DFT results

[GGA-PBEsol] ordered Mg0.5Hg0.5S (space group R3m) (remark: doubtful): static dielectric constant = 12.5
[HSE06] ordered W2Si0.25Ge0.75 (space group P422): bulk modulus = 283 GPa